r2SCAN+SOC predicts that the (100) tetragonal nickel tin telluride Ni6SnTe2 surface (I4mm, #107) (5.6 Å thin film) has a work function Φ of 4.57 eV.